clean Cu(111), band of the rock of CH3 bonded to Si (the highest in wavenumber of 3 such; 3 modes per cell) at the reacting site after the step SiMe3(NMe2) → SiMe3* + NMe2*, cell area 0.9 nm² | r²SCAN+rVV10 (remark: such values missed their lab check in r2SCAN+rVV10; the product may have lower forms) | harmonic wave number of the lowest-energy mode in the band: 831 cm^-1 | harmonic frequency ω of the band's highest-frequency mode: 848 cm^-1
pristine Ge(100) in the p(2×2) asymmetric-dimer structure, band of the symmetric C-H stretch of CH2 bonded to C and N (the higher in wavenumber of 2 such; 2 modes per cell) at the reacting site after the step Hf(NEtMe)4 → Hf(NEtMe)3* + NEtMe*, cell area 1.3 nm² | r²SCAN+rVV10 (remark: the product may have lower forms) | harmonic wave number of the lowest-energy mode in the band: 2963 cm^-1 | harmonic frequency ω of the band's highest-frequency mode: 2983 cm^-1
a-InGaZnO4 terminated by OH at an areal density of 6.9 nm⁻², band of the rock of CH3 bonded to Si (the highest in wavenumber of 3 such; 3 modes per cell) at the reacting site after the step O-H* + SiMe3(NMe2) → O-SiMe3* + HNMe2, cell area 1.2 nm² | r²SCAN+rVV10 (remark: such values missed their lab check in r2SCAN+rVV10; one small patch, and a learned potential made the glass; the product may have lower forms) | harmonic wave number of the lowest-energy mode in the band: 842 cm^-1 | harmonic frequency ω of the band's highest-frequency mode: 855 cm^-1 | ν̃_harm (E ⊥ surface): 852 cm^-1 | ν̃_harm for in-plane polarised light: 847 cm^-1
β-Si3N4(0001) with 6.0 NH2 and 6.0 NH per nm², band of the rock of NH2 bonded to Si (2 modes per cell) at the reacting site after the step N-H* + SiPh(OMe)3 → N-SiPh(OMe)2* + MeOH, 1.5 nm² cell | r²SCAN+rVV10 (remark: such values missed their lab check in r2SCAN+rVV10; the product may have lower forms) | harmonic wave number of the lowest-energy mode in the band: 912 cm^-1 | harmonic frequency ω of the band's highest-frequency mode: 930 cm^-1 | ν̃_harm (E ⊥ surface): 930 cm^-1 | ν̃_harm for in-plane polarised light: 916 cm^-1
hydroxylated α-Al2O3(0001), with 15.3 bridging OH per nm², band of the symmetric C-H stretch of CH3 bonded to O (2 modes per cell) at the reacting site after the step O-H* + SiPh(OMe)3 → O-SiPh(OMe)2* + MeOH, 1.4 nm² cell | r²SCAN+rVV10 (remark: such values missed their lab check in r2SCAN+rVV10; the product may have lower forms) | harmonic wave number of the lowest-energy mode in the band: 2986 cm^-1 | harmonic frequency ω of the band's highest-frequency mode: 3001 cm^-1 | ν̃_harm (E ⊥ surface): 2993 cm^-1 | ν̃_harm for in-plane polarised light: 3000 cm^-1
clean Ru(0001), band of the antisymmetric deformation of CH3 bonded to N (the lower in wavenumber of 2 such; 2 modes per cell) at the reacting site before the step NMe2* → NMe* + CH3* (earlier: NMe2 is adsorbed alone), cell area 1.0 nm² | r²SCAN+rVV10 (remark: such values missed their lab check in r2SCAN+rVV10) | harmonic wave number of the lowest-energy mode in the band: 1357 cm^-1 | harmonic frequency ω of the band's highest-frequency mode: 1378 cm^-1
α-cristobalite SiO2(101) with 4.9 single silanols per nm², band of the bend of OH bonded to Si (mixed with the Si-O stretch of OH bonded to Si; motion of the slab's own bonds; the higher in wavenumber of 2 such; 2 modes per cell) at the reacting site before the step O-SiMe3* + Sn(NMe2)4 → O-Sn(NMe2)3* + SiMe3(NMe2) (earlier: SiMe3(NMe2) binds at O-H and loses NMe2 as HNMe2), 1.6 nm² cell | r²SCAN+rVV10 (remark: such values missed their lab check in r2SCAN+rVV10) | harmonic wave number of the lowest-energy mode in the band: 973 cm^-1 | harmonic frequency ω of the band's highest-frequency mode: 980 cm^-1
otherwise hydrogen-terminated Si(110) surface, band of the rock of GeH3 bonded to Si (mixed with the motion of the slab's own bonds; 4 modes per cell) at the reacting site after the step Ge2H6(g) → GeH3* + GeH3* (at two top atoms that face each other across a trough (bare Si and bare Si)), cell area 1.3 nm² | r²SCAN+rVV10 (remark: the product may have lower forms; less sure, as it couples to atoms that were held) | harmonic wave number of the lowest-energy mode in the band: 470 cm^-1 | harmonic frequency ω of the band's highest-frequency mode: 501 cm^-1
H2S-covered zinc-blende ZnS(110) (one molecule per topmost Zn, degree of dissociation into SH and H equal to 1/3), band of the wag of SH2 bonded to Zn (mixed with the rock of SH2 bonded to Zn; the lower in wavenumber of 2 such; 2 modes per cell) at the reacting site before the step S-H* + HfCl4 → S-HfCl3* + HCl, cell area 1.2 nm² | r²SCAN+rVV10 | harmonic wave number of the lowest-energy mode in the band: 509 cm^-1 | harmonic frequency ω of the band's highest-frequency mode: 517 cm^-1